Calculated properties

Calculations on Ru(EtCp)(dmpd) adsorbed on Ru(0001) (dmpd: 2,4-dimethylpentadienyl) with rev-vdW-DF2 (remark: an adsorbed state has a lower form, perhaps behind a barrier) yield a shortest interfacial C–Ru bond, adsorbate C to surface Ru of 2.49 angstrom, a maximum Ru–C bond distance in the adsorbate of 2.25 angstrom and a largest C-C bond length inside the adsorbate of 1.53 angstrom.